Computed values

Al2InP3 (P6_322, no. 182), under biaxial strain of -1.2% in the (10-10) plane
functional: PET-OMAD-S (machine-learned potential)
lowest optical phonon at the zone centre (negative if imaginary): 58.94 cm⁻¹

Fe3CoNi2 (Pmmm, no. 47)
functional: LDA (VWN)
density of states within about 0.2 eV of the Fermi level: 1.151 states/eV per atom
spin polarisation near the Fermi level: -8.72 %
largest spin moment on one atom: 2.447 μB